formula, symmetry, system, theory, remark, result
Ba3TaTi2O9, #164, -, DFT (PBE), -, mean density of states in a window of roughly ±0.4 eV centred on EF 0.211 states/eV per atom
ordered Sn0.375Ge0.375Si0.25, #156, "neutral tin antisite on the silicon site (next to 1 Ge and 3 Sn), 32-atom simulation cell", DFT (PBE), -, mean density of states in a window of roughly ±0.4 eV centred on EF 0.098 states/eV per atom
CoFe, #166, "zinc replacing iron, substitution level 1/16", DFT (PBE), -, mean density of states in a window of roughly ±0.4 eV centred on EF 1.147 states/eV per atom; spin polarization around the Fermi energy -45.75 %; net spin magnetic moment per cell 62.74 Bohr magnetons; maximum spin magnetic moment on a single atom 2.486 Bohr magnetons
TiMoAlC, P-6m2, -, DFT (LDA), -, mean density of states in a window of roughly ±0.4 eV centred on EF 0.477 states/eV per atom
ordered Ta0.5Nb0.5WSe4, #25, "neutral oxygen interstitial, 24-atom simulation cell", rSCAN, -, mean density of states in a window of roughly ±0.4 eV centred on EF 0.230 states/eV per atom
WSnSe4, P-6m2, -, DFT (PBEsol), "doubtful: the average over energy may be far from the value at the Fermi level itself, and can even change the other way", mean density of states in a window of roughly ±0.4 eV centred on EF 0.296 states/eV per atom
ordered Hf2.5Zr0.5Al0.5Ga0.5N, #8, -, DFT (PBEsol), -, "mean density of states in a window of roughly ±0.4 eV centred on EF 0.508 states/eV per atom; energy of mixing ΔE_mix (reference states: Hf5ZrAl2N2 and Hf5ZrGa2N2, both in space group Cm) 0.566 meV/atom"
ZrTa6C7, C2/m, "P substituting for C (site 4 of 4), 1 in 21", DFT (PBEsol), -, mean density of states in a window of roughly ±0.4 eV centred on EF 0.307 states/eV per atom
PtPdGe, #189, -, DFT (PBE), -, mean density of states in a window of roughly ±0.4 eV centred on EF 0.210 states/eV per atom
Ta3WSi2, #5, -, RPBE, "doubtful: the average over energy may be far from the value at the Fermi level itself, and can even change the other way", mean density of states in a window of roughly ±0.4 eV centred on EF 0.631 states/eV per atom
ordered Hf0.5Ti0.5W2, #216, -, DFT (PBE), -, mean density of states in a window of roughly ±0.4 eV centred on EF 0.485 states/eV per atom
HfVO4, #7, -, AM05, -, mean density of states in a window of roughly ±0.4 eV centred on EF 0.379 states/eV per atom; spin polarization around the Fermi energy 96.00 %; maximum spin magnetic moment on a single atom 0.756 Bohr magnetons
TiNiSi2, #123, -, DFT (PBEsol), -, mean density of states in a window of roughly ±0.4 eV centred on EF 0.496 states/eV per atom
A15 Mo3Al, Pm-3n, -, r2SCAN+rVV10, -, mean density of states in a window of roughly ±0.4 eV centred on EF 0.422 states/eV per atom
PtPdSi2, #31, "neutral silicon antisite on the platinum site, +1.6% biaxial strain in the (001) plane of the ordered structure, 32-atom supercell", DFT (PBE), -, mean density of states in a window of roughly ±0.4 eV centred on EF 0.288 states/eV per atom
HfTi2N3, #71, "neutral hafnium antisite on the titanium site, 30-atom simulation cell", DFT (PBE), -, mean density of states in a window of roughly ±0.4 eV centred on EF 0.408 states/eV per atom
Heusler TiFe2Sn, Fm-3m, "Co substituting for Fe, 25% Co", DFT (PBE), -, mean density of states in a window of roughly ±0.4 eV centred on EF 0.482 states/eV per atom; net spin magnetic moment per cell 0.991 Bohr magnetons; maximum spin magnetic moment on a single atom 0.701 Bohr magnetons
IrPtO4, #113, "nitrogen replacing oxygen (next to 1 Ir and 2 Pt), substitution level 1/16", DFT (PBE), -, mean density of states in a window of roughly ±0.4 eV centred on EF 0.516 states/eV per atom
Si2CGe, #156, "neutral silicon antisite on the germanium site (site 2 of 2), 32-atom simulation cell", SCAN, -, mean density of states in a window of roughly ±0.4 eV centred on EF 0.122 states/eV per atom
Heusler LuCu2In, #225, "aluminum replacing indium, substitution level 1/8", DFT (PBE), doubtful, mean density of states in a window of roughly ±0.4 eV centred on EF 0.337 states/eV per atom
Hf2Zr2CN3, #12, -, DFT (PBEsol), -, mean density of states in a window of roughly ±0.4 eV centred on EF 0.279 states/eV per atom
A15 Cr3Ir, -, "ruthenium replacing iridium, with 25% ruthenium", rev-vdW-DF2, -, mean density of states in a window of roughly ±0.4 eV centred on EF 1.377 states/eV per atom
tin ditelluride (SnTe2), #205, "bromine replacing tellurium, substitution level 1/16", DFT (r2SCAN), -, mean density of states in a window of roughly ±0.4 eV centred on EF 0.247 states/eV per atom
θ-Al2Cu, -, -, DFT (LDA), -, mean density of states in a window of roughly ±0.4 eV centred on EF 0.350 states/eV per atom
InGa2N2Sb, #8, "neutral antimony antisite on the indium site, 30-atom simulation cell", DFT (r2SCAN), -, mean density of states in a window of roughly ±0.4 eV centred on EF 0.161 states/eV per atom
ordered Pd3Zn0.5Hg0.5, #187, "neutral zinc antisite on the palladium site (site 1 of 2), 24-atom simulation cell", DFT (r2SCAN), doubtful, mean density of states in a window of roughly ±0.4 eV centred on EF 0.619 states/eV per atom
KPb, P4/mmm, -, DFT (PBEsol), -, "mean density of states in a window of roughly ±0.4 eV centred on EF 0.721 states/eV per atom; ħω_p (directional average) 6.071 eV; Drude plasma frequency for light polarized in the basal plane 7.325 eV; bulk resistivity × MFP, directional mean 12.88 10⁻¹⁶ Ω m²; basal-plane ρλ 9.139 10⁻¹⁶ Ω m²; ρ0λ along c 70.64 10⁻¹⁶ Ω m²"
LiMg2Ga, #225, "aluminum replacing lithium, substitution level 1/8", r2SCAN+rVV10, "doubtful: the k-mesh, or the interpolation on it, may be too coarse", mean density of states in a window of roughly ±0.4 eV centred on EF 0.215 states/eV per atom
A15 Ta3Ge, -, "neutral germanium vacancy, 32-atom simulation cell", DFT (PBE), -, mean density of states in a window of roughly ±0.4 eV centred on EF 1.005 states/eV per atom
La5Pb3, P63/mcm, -, DFT (PBE), -, mean density of states in a window of roughly ±0.4 eV centred on EF 1.094 states/eV per atom
bcc elemental iron, -, "substitutional cobalt dopant, substitution level 1/32", DFT (r2SCAN), -, mean density of states in a window of roughly ±0.4 eV centred on EF 0.675 states/eV per atom; spin polarization around the Fermi energy -55.31 %; net spin magnetic moment per cell 82.91 Bohr magnetons; maximum spin magnetic moment on a single atom 2.793 Bohr magnetons
FeNiI2Br2, -, two-dimensional crystal, DFT (LDA), -, mean density of states in a window of roughly ±0.4 eV centred on EF 0.952 states/eV per atom; spin polarization around the Fermi energy -48.97 %; maximum spin magnetic moment on a single atom 3.361 Bohr magnetons